Computed values

An O atom (in a molecule with no bond to the surface; bonded to C; accepting 2 H bonds from O) of intact adsorbed MeCHO on amorphous SiO2 with 4.1 OH per nm² (coverage 0.69 per nm²) was studied in r2SCAN on r2SCAN+rVV10 geometries (remark: one small patch, and a learned potential made the glass; the surface is metastable, as it has a lower form; at best metastable, as a reacted form is lower; less sure, as electrons probably drifted into a level that the hole pulls down), where its Q_Bader of O (final state, incl. core-hole charge) equals -0.67 e and its increase in the adsorbate's Bader electron population with the core hole (an overestimate of the charge transfer) equals 0.13.

the gas-phase ion-pair formation e⁻ + BCl(NEtMe) → B(NEtMe)⁺ + Cl⁻ + e⁻ was studied in CCSD(T)//ωB97X-D3(BJ) (remark: not checked against measurements), where its thermodynamic energy threshold E_thr at 0 K equals 8.27 eV.